DFT results

Within r2SCAN, Y2AuIn [Fm-3m] is found to have a unscreened plasma energy of free electrons of 3.93 eV, a lowest plasmon of 11.79 eV, a sunlight absorbed by an opaque piece of 47 %, a daylight through a 10 nm film of 29 % and a mean interband ε2 from 800 to 2500 nm of 23.
Within r2SCAN, Sc2Ru4Al3 [P-3m1] is found to have a unscreened plasma energy of free electrons of 2.79 eV, a lowest plasmon of 18.46 eV, a sunlight absorbed by an opaque piece of 47 %, a daylight through a 10 nm film of 24 %, a width of hyperbolic range of 0.00 eV and a mean interband ε2 from 800 to 2500 nm of 26.
Zr3RhPdAuZn3 [P-6] was studied in r2SCAN, where its unscreened plasma energy of free electrons equals 3.16 eV, its least unscreened plasma energy over polarisations equals 2.36 eV, its lowest plasmon equals 13.46 eV, its sunlight absorbed by an opaque piece equals 41 %, its daylight through a 10 nm film equals 18 % and its width of hyperbolic range equals 0.00 eV.
Within r2SCAN, MgZnAl₃ intermetallic [P2₁/m, no. 11] is found to have a unscreened plasma energy of free electrons of 7.34 eV, a least unscreened plasma energy over polarisations of 6.76 eV, a lowest plasmon of 14.12 eV, a plasmonic quality −ε1/ε2 at 633 nm of 1.3, a sunlight absorbed by an opaque piece of 15 % and a daylight through a 10 nm film of 10 %.
Y2NiGe [P21/m] was studied in r2SCAN, where its unscreened plasma energy of free electrons equals 2.07 eV, its least unscreened plasma energy over polarisations equals 1.00 eV, its lowest plasmon equals 14.45 eV, its sunlight absorbed by an opaque piece equals 48 %, its daylight through a 10 nm film equals 28 % and its width of hyperbolic range equals 0.00 eV.
Within r2SCAN, Pt₆Sr₂BAs [I4mm, no. 107] is found to have a unscreened plasma energy of free electrons of 3.57 eV, a least unscreened plasma energy over polarisations of 3.31 eV, a lowest plasmon of 13.82 eV, a plasmonic quality −ε1/ε2 at 633 nm of 0.06, a sunlight absorbed by an opaque piece of 43 % and a daylight through a 10 nm film of 19 %.
VCrB₄ (vanadium chromium boride) [Immm, no. 71] was studied in r2SCAN, where its unscreened plasma energy of free electrons equals 3.82 eV, its least unscreened plasma energy over polarisations equals 3.39 eV, its lowest plasmon equals 11.25 eV, its sunlight absorbed by an opaque piece equals 42 %, its daylight through a 10 nm film equals 23 % and its width of hyperbolic range equals 0.00 eV.
Within r2SCAN, ZrIr₄Ga₃ intermetallic [P4/mmm, no. 123] is found to have a unscreened plasma energy of free electrons of 5.31 eV, a least unscreened plasma energy over polarisations of 4.19 eV, a lowest plasmon of 19.96 eV, a sunlight absorbed by an opaque piece of 46 %, a daylight through a 10 nm film of 24 % and a width of hyperbolic range of 0.28 eV.